Calculated properties

C12H14N2O2S4 (space group P21/c) was studied in HSE06, where its theoretical energy band gap equals 2.05 eV.